Computed values

[PBEsol+DMFT] Pt1 Se8 Sn1 Ti2 (C2/m), isolated sheet, N = 2 layers: calculated energy band gap = 0.0 eV
[HISS] Ca1 Cu4 Mg2 (I4/mcm): density of states within about 0.4 eV of the Fermi energy = 0.324 states/eV per atom
[HSE06] As1 Nb2 P1 (C2): calculated widest band gap in the vicinity of the Fermi level = 0.297 eV
[r2SCAN] Ba3 In2 P4 (C2/c): length of lattice vector a = 14.07 Å, length of lattice vector b = 10.91 Å, lattice parameter c = 7.127 Å
[r2SCAN] Au4 Cu1 Ga2 Sr1 (R3̄m): formation enthalpy = -0.4 eV/atom
[r2SCAN] C1 Si3 (R3), Si(C)⁰ (site 3 of 3), 48-atom host supercell (remark: doubtful: the result may have an error that comes from the set-up or the analysis): mean radial displacement of the defect's first coordination shell (positive outward) = 0.272 Å
[r2SCAN] Cr1 Mn1 V2(110) surface (Fm3̄m), film 8.1 angstroms in thickness: E_vac − EF = 4.8 eV
[evGW0@r2SCAN] Sb5 Sc1 Se3 Te6 (P1), V(Te)⁰ (site 1 of 6), 30-atom host supercell: calculated widest band gap in the vicinity of the Fermi level = 0.858 eV, calculated E_LUMO − E_HOMO = 0.858 eV